* ScAlCl6 (space group R3), neutral Cl vacancy (site 2 of 2), 32-atom cell: r2SCAN+D3(BJ) cell spin magnetic moment 1 μ_B, largest local magnetic moment (spin contribution) 0.432 μ_B
* Rh-Pt compound RhPt$_3$ (space group I4/mmm, no. 139), Ir replacing Rh, substitution level 1/8: MACE-MPA-0 (machine-learned potential) energy of substitution 0.3 eV
* FeSSe (space group P2$_1$/c, no. 14), (010) surface, 5.5 Å slab: TASK EA 4.1 eV
* V-Zn-Pt compound VZn$_3$Pt$_5$ (space group Imm2, no. 44): MS-B86bl (remark: doubtful: it includes the strain energy of another functional's geometry) ΔE$_{mix}$ vs. I4/mmm VZn$_8$ and I4/mmm VPt$_8$ -231.5 meV atom⁻¹
* indium gallium aluminum arsenide In$_3$Ga$_2$AlAs$_6$ (space group Pmm2, no. 25), Zn replacing Ga, substitution level 1/4: PET-OMAD-S (machine-learned potential) energy of substitution 0.5 eV
* ZnSe2 (space group Fm-3m): r2SCAN unit-cell edge length a 6.358 Å, theoretical density 5.771 g cm⁻³, mean distance to the closest neighbouring atom 2.753 Å, average distance between Se and its 4 nearest neighbours 2.753 Å
* Ni-Ga-Bi compound Ni$_5$GaBi (space group P4/mmm, no. 123): rVV10 N(E) within ~0.4 eV of E$_F$ 0.741 states/eV per atom
* Sr-La-Rh compound Sr$_2$LaRh (space group R3m, no. 160), (11-20) surface, 10.4 Å slab: r2SCAN+SOC surface energy γ 0.5 J/m^2
* calcium copper silicide CaCu$_2$Si (space group R-3m, no. 166), (11-20) surface, 4.1 Å slab: HSE06 (remark: doubtful) calculated E$_g$ (direct) 0.447 eV
* niobium telluride Nb$_3$Te$_4$ (space group P6$_3$/m, no. 176), Sn replacing Nb, substitution level 1/12: vdW-DF2 N(E) within ~0.4 eV of E$_F$ 0.491 states/eV per atom
* Co-Ni-Zn compound Co$_2$Ni$_8$Zn (space group C2/m, no. 12): r2SCAN formation energy 0.0 eV per atom
* Hf-Ag compound HfAg$_5$ (space group P4/mmm, no. 123): HISS V/N 18 Å3/atom
* iridium indium selenide Ir$_4$InSe$_8$ (space group F-43m, no. 216), (001) surface, 15.9 Å slab: r2SCAN E$_{vac}$ − E$_F$ 5.3 eV
* InCrFBr2 (space group P4/mmm), neutral In vacancy, 30-atom cell: r2SCAN+rVV10 N(E) within ~0.4 eV of E$_F$ 0.115 states/eV per atom, DOS spin polarization near E$_F$ 98.90 %, cell spin magnetic moment 23 μ_B, largest local magnetic moment (spin contribution) 3.203 μ_B
* titanium ruthenium nickel antimonide Ti$_2$RuNiSb$_2$ (space group I-42d, no. 122): r2SCAN hole effective mass (harmonic mean over directions) 0.710 m₀
* Al$_3$As$_2$P (space group Pm, no. 6), C replacing P (site 1 of 2), substitution level 1/8: TM calculated largest gap near E$_F$ 1.308 eV, calculated gap between the highest occupied and lowest unoccupied levels 0.000 eV